Simulation summary

Formula, System, Theory, Remark, "Reaction energy for filling the oxygen vacancy with ½N2 (charge state 0 → -1, Fermi level at the CBM, negative if favorable) [eV]", "Reaction energy for filling the oxygen vacancy with ½N2 (charge state +2 → -1, Fermi level at the CBM, negative if favorable) [eV]"
N on O's site in amorphous InGaZnO4, "at an O site originally bonded to Zn at 1.92 Å, Zn at 1.95 Å, In at 2.09 Å, Zn at 2.22 Å", hybrid DFT (HSE06), "a learned potential made the glass; not checked against measurements, and a related check on crystals missed; one site in one model", 0.85, 0.45